First-principles data

According to ωB97M-V/SMD//B3LYP-D4, the reaction Si(OH)₃-SiH₂BH₃⁻ + OH⁻ in water that cleaves the Si-Si bond (cluster model of B-doped silicon) (1 M etchant, 3 more waters treated explicitly, associative channel) (remark: this method missed its lab check; continuum solvation is poor at so high a charge) has a gas-phase electronic contribution to the activation free energy at 25 °C of 82.2 kJ mol⁻¹, a continuum solvation contribution to the Gibbs energy of activation at 25 °C of -6.4 kJ mol⁻¹, a zero-point vibrational energy (ZPVE) contribution to the Gibbs energy of activation at 25 °C of 0.9 kJ mol⁻¹, a thermal enthalpy contribution to ΔG‡ at 25 °C of -3.7 kJ mol⁻¹ and an activation entropy term −TΔS‡ at 25 °C of 7.3 kJ mol⁻¹.
At the LC-ωPBE-D3(BJ)/SMD//B3LYP-D4 level, the aqueous cleavage of the Si-O bond of Si(CH₃)₂-O in the ring Si(CH₃)₂O(SiH₂O)₂ (a cluster model of a low-k organosilicate) by H₃PO₄ (1 M etchant, +3 explicit H2O, direct reaction, no adduct formed) (remark: this method missed its lab check) shows a largest free energy barrier at 25 °C measured from the reactants or any preceding minimum of 94.2 kJ mol⁻¹ and a log10(k_Eyring/s⁻¹) per bond at 25 °C with 1 mol/L etchant of -3.7.
According to DFT-r2SCAN, an In atom (bonded to 6 O; 3.77 Å from the defect) at interstitial H (charge -1; as H on metal; nearest metals In at 1.7 Å, Ga at 2.6 Å, In at 2.8 Å, In at 3.0 Å and In at 3.4 Å) in amorphous In-Ga-O with In:Ga = 2:1 (remark: such values missed their lab check, which had only other elements; a learned potential made the glass; usually not the lowest form at this charge; includes a lasting rearrangement of the glass) has a ¹¹⁵In quadrupolar coupling constant C_Q of 178 MHz and an electric field gradient asymmetry parameter of 0.89.
According to HISS, a Si vacancy near the interface of SiO2 on 4H-SiC(1-100) (1.0 Å into the 4H-SiC from interface 1, at a site bonded to 3 C + 1 O, Fermi level at the VBM of 4H-SiC, against Si) (remark: one site in one model; the defect moves or rebonds away from this site; includes a wider rearrangement of the stack; not converged with the cell's size; not checked against measurements) has a formation energy of the defect with charge q = +3 of 2.81 eV.
According to r2SCAN+rVV10//rev-vdW-DF2, the reaction AlH(CH3)2* → AlH(CH3)* + CH3* on Al-terminated RuAl(100) precovered with 2.5 (EtCp) per nm² (1.61 nm² of surface per periodic cell) (remark: the same calculation in rev-vdW-DF2 missed its lab check on clean surfaces' barriers; the barrier may be too high, as the path starts above the reactants' lowest state; the layer rearranges into a higher form than its reference, and a lower one may exist; the search may have missed a lower arrangement of the layer; the barrier may be too low, as DFT didn't follow the whole path) has an energy of the activated complex relative to the reactant in the gas phase of 0.55 eV.
At the transition-state theory with Eckart tunneling on ωB97M-V//ωB97X-D3(BJ) level, gas-phase Ta(N(CH₃)₂)5 + H₂O₂ → Ta(N(CH₃)₂)4(OOH) + HN(CH₃)₂ (remark: this method missed its lab check on rates; part of the path wasn't followed, so the barrier may be higher; overstated, as the saddle lies below the reactants) shows a log10(k∞/k_coll) at 100 °C of -1.1, a log10(k∞/k_coll) at 200 °C of -2.1, a log10(k∞/k_coll) at 300 °C of -2.8 and a log10(k∞/k_coll) at 400 °C of -3.2.
According to HSE06 ΔSCF, a Si atom (bonded to 1 O at 1.62 Å, 1 F at 1.78 Å, 1 Si at 2.35 Å and 1 Ge at 2.44 Å; bonded to the added F; 0.3 Å into the Si0.75Ge0.25 from the Si0.75Ge0.25/SiO2 interface at the channel's upper face) at an O vacancy with added F (charge +1; at the Si0.75Ge0.25/SiO2 interface at the channel's upper face) in a stack of HfO₂/SiO₂ on strained Si₀.₇₅Ge₀.₂₅(001) lattice-matched in plane to Si (remark: atoms' shifts narrowly missed their lab check; one small model of the interface; the alloy is an ordered stand-in; the frozen core made Si's shifts 12% too large in test molecules) has a ΔEB(Si 2p) relative to the same atom in the defect-free system of 1.10 eV.
According to G0W0@ωB97X-D3(BJ)//ωB97X-D3(BJ), gaseous Hf(MeCp)2 (name: bis(methylcyclopentadienyl)hafnium) (remark: not checked against measurements; a ground state's spin is unsure) has an EB of occupied level 1 (numbered from the HOMO, degenerate levels grouped) of 5.2 eV, an EB of occupied level 2 (numbered from the HOMO, degenerate levels grouped) of 5.3 eV, an EB of occupied level 3 (numbered from the HOMO, degenerate levels grouped) of 8.4 eV, an EB of occupied level 4 (numbered from the HOMO, degenerate levels grouped) of 8.6 eV, an EB of occupied level 5 (numbered from the HOMO, degenerate levels grouped) of 8.9 eV and an EB of occupied level 6 (numbered from the HOMO, degenerate levels grouped) of 9.1 eV.